| formula | symmetry | case | method | remark | surface energy σ [J/m²] |
|---|---|---|---|---|---|
| Tm2CdGe2 | #127 | (211) face | DFT (r2SCAN) | - | 1.15 |
| CaCu5-type SrCu5 | #191 | (20-21) face | r2SCAN+rVV10 | - | 1.34 |
| HfNiAl | #189 | (11-20) face, nonmagnetic calculation | DFT (r2SCAN) | - | 2.23 |
| TiAsTe | #71 | (011) face | r2SCAN+D4 | - | 0.52 |
| Mn2ScO6 | #162 | (0001) face | DFT (r2SCAN) | - | 0.96 |
| Hf2ZrN4 | #62 | (201) face | r2SCAN+rVV10 | perhaps lowered by a distortion | 2.11 |
| SrLaFeSnO6 | #7 | (10-1) face | r2SCAN+U | - | 1.31 |
| Ca3SnTe4 | #123 | (001) face | r2SCAN+rVV10 | - | 0.40 |
| La2Mg2Al15 | #166 | (11-23) face | DFT (r2SCAN) | - | 0.92 |
| PdAg | #221 | (210) face | DFT (r2SCAN) | - | 1.44 |
| LaTaON2 (lanthanum tantalum oxynitride) | #69 | (010) face | DFT (r2SCAN) | - | 1.53 |
| KCuScTe3 | #63 | (021) face | DFT (r2SCAN) | - | 0.33 |
| Pd13Ge2 | P-1 | (1-21) surface | DFT (r2SCAN) | - | 1.42 |
| CuGe2As3 | Cc | (010) surface | DFT (PBEsol) | - | 0.72 |
| trechmannite (AgAsS2) | - | (0001) face | r2SCAN+rVV10 | - | 0.36 |
| Mg2ScSbO6 | R3 | (2-1-16) surface | DFT (r2SCAN) | - | 1.72 |
| Fe2CoAl | Immm | (001) surface | DFT (r2SCAN) | - | 2.34 |
| Li2ZnF4 | #12 | (100) face | DFT (r2SCAN) | - | 0.28 |
| LaSbO4 (lanthanum orthoantimonate) | #14 | (210) face | DFT (r2SCAN) | - | 1.18 |
| Li2Co3NbO8 | #186 | (20-21) face, nonmagnetic calculation | r2SCAN+U | may be polar | 1.46 |
| Cu2HgGeSe3S | #8 | (110) face | DFT (r2SCAN) | - | 0.38 |
| beta-MoB | Cmcm | (010) surface | DFT (r2SCAN) | - | 2.80 |
| CuInTeS | Cc | (11-1) surface | DFT (r2SCAN) | - | 0.40 |
| ordered Mg0.2Cd0.8Se | #156 | (11-20) face | DFT (r2SCAN) | - | 0.36 |
| Cu2In2Te3S | C2 | (11-1) surface | r2SCAN+rVV10 | - | 0.49 |
| SrCaFeTaO6 | P21 | (001) surface | DFT (r2SCAN) | - | 1.27 |
| CaCdSe2 | #31 | (122) face | r2SCAN+rVV10 | - | 0.51 |
| CaB2C6 | Fmm2 | (010) surface | DFT (r2SCAN) | - | 0.99 |
| TaAs | I41md | (105) surface | DFT (r2SCAN) | - | 2.08 |
| BaCuO2(O2) | #2 | (-111) face | r2SCAN+U | - | 0.41 |
| NaCd3O4 | #221 | (100) face | DFT (r2SCAN) | - | 0.67 |
| TiV2C2 | #71 | (010) face | DFT (r2SCAN) | - | 2.35 |